Task: estimate the r2SCAN meta-GGA result for a neutral palladium monovacancy (next to 8 Pd and 4 Ti) in TiPd6Bi (P4/mmm) (simulation box of 32 atoms).
Answer: average DOS within approximately ±0.4 eV of the Fermi level 0.500 states/eV per atom

Task: estimate the DFT-LDA result for B19 WIr (Pmma).
Answer: average DOS within approximately ±0.4 eV of the Fermi level 0.636 states/eV per atom

Q: What does AM05 give for a neutral barium monovacancy in BaPt2Au3 (P6/mmm) (simulation box of 36 atoms)?
A: The average DOS within approximately ±0.4 eV of the Fermi level is 0.492 states/eV per atom.

Task: estimate the r2SCAN+D3(BJ) result for Ti8C5 (R-3m) (remark: doubtful: the average over energy may be far from the value at the Fermi level itself, and can even change the other way).
Answer: average DOS within approximately ±0.4 eV of the Fermi level 0.466 states/eV per atom

Q: What does SCAN give for GaAlNAs (Pmn2_1)?
A: The average DOS within approximately ±0.4 eV of the Fermi level is 0.041 states/eV per atom.

Task: estimate the DFT (PBEsol) result for silver at the copper position in TaNb4Cu4Si4 (I4/m) (site fraction 1/8).
Answer: average DOS within approximately ±0.4 eV of the Fermi level 0.332 states/eV per atom

Task: estimate the DFT (PBEsol) result for Ni substituting for Rh in Rh2Pd (I4/mmm) (1 in 18).
Answer: average DOS within approximately ±0.4 eV of the Fermi level 1.595 states/eV per atom, spin polarisation of the electronic states near the Fermi level -0.01 %, net magnetic moment of the simulation cell (spin only) 3.504 μB and maximum site-projected spin moment 0.697 μB

Q: What does DFT (PBEsol) give for Hf3C2 (C2/m)?
A: The average DOS within approximately ±0.4 eV of the Fermi level is 0.470 states/eV per atom.